At the PBE level, RhCo6Ni5 (P3m1) shows a lattice constant a of 2.531 Å, a lattice constant c of 24.38 Å, a density of 9.205 g/cm³, a mean distance to the nearest neighbour of 2.472 Å, a shortest distance from Rh to its first shell of neighbours of 2.531 Å and a longest distance from Rh to its first shell of neighbours of 2.628 Å.

According to PBE, Ge-I has a lattice constant a of 5.757 Å, a density of 5.057 g/cm³ and a mean distance to the nearest neighbour of 2.493 Å. In experiments on Ge (Fd-3m), a = 5.65 Å (experimental reference value) and the density is 5.323 g/cm³ (at STP).

According to r2SCAN, Ru₅Pt₃ (P6̄m2) has a lattice constant a of 2.726 Å, a lattice constant c of 17.74 Å, a density of 15.87 g/cm³, a mean distance to the nearest neighbour of 2.652 Å, a shortest distance from Ru to its first shell of neighbours of 2.595 Å and a longest distance from Ru to its first shell of neighbours of 2.747 Å.

According to PBE, In₃P₂As (Imm2) (+1.5% strain applied along the [100] axis) has a lattice constant a of 4.333 Å, a lattice constant b of 12.80 Å, a lattice constant c of 5.982 Å, a density of 4.818 g/cm³, a mean distance to the nearest neighbour of 2.598 Å and a shortest distance from P to its first shell of neighbours of 2.583 Å.

According to PBEsol, PdGeO₂ (R3̄m) (ε_biax = -2.4% in the (0001) plane) has a lattice constant a of 2.907 Å, a lattice constant c of 19.29 Å, a density of 7.447 g/cm³, a mean distance to the nearest neighbour of 2.024 Å, a shortest distance from Ge to its first shell of neighbours of 1.973 Å and a longest distance from Ge to its first shell of neighbours of 1.973 Å.

At the PBE level, HfTaNbC3 (P3m1) (-1% uniaxial strain along [0001]) shows a lattice constant a of 3.214 Å, a lattice constant c of 7.770 Å, a density of 11.67 g/cm³, a mean distance to the nearest neighbour of 2.250 Å, a shortest distance from C to its first shell of neighbours of 2.228 Å and a longest distance from C to its first shell of neighbours of 2.305 Å.

According to PBE, SnGeSiO₆ (P2) has a lattice constant a of 5.423 Å, a lattice constant b of 6.052 Å, a lattice constant c of 5.546 Å, a density of 3.272 g/cm³, a mean distance to the nearest neighbour of 1.712 Å and a β of the conventional cell of 118.4 °.

At the r2SCAN level, TaNbO₅ (P2/m) shows a lattice constant a of 3.835 Å, a lattice constant b of 7.715 Å, a lattice constant c of 6.794 Å, a density of 6.082 g/cm³, a mean distance to the nearest neighbour of 1.930 Å and a β of the conventional cell of 106.0 °.

At the PBEsol level, NbCrSe₂ (P6̄m2) (remark: not the ground state) shows a lattice constant a of 3.374 Å, a lattice constant c of 8.253 Å, a density of 6.181 g/cm³, a mean distance to the nearest neighbour of 2.480 Å, a shortest distance from Nb to its first shell of neighbours of 2.570 Å and a longest distance from Nb to its first shell of neighbours of 2.570 Å.

At the LDA level, TiSiC₂ (P6₃mc) shows a lattice constant a of 3.151 Å, a lattice constant c of 10.58 Å, a density of 3.649 g/cm³ and a mean distance to the nearest neighbour of 1.919 Å.

According to PBE, Ga2AlSb3 (Imm2) (+1.2% biaxial strain in the (001) plane) has a lattice constant a of 4.458 Å, a lattice constant b of 13.36 Å, a lattice constant c of 6.144 Å, a density of 4.828 g/cm³, a mean distance to the nearest neighbour of 2.703 Å and a shortest distance from Ga to its first shell of neighbours of 2.701 Å.

At the PBE level, an isolated sheet of SnO shows a lattice constant a of 4.521 Å, a lattice constant b of 5.703 Å, a mean distance to the nearest neighbour of 2.141 Å and a height between the outermost atoms of 2.642 Å.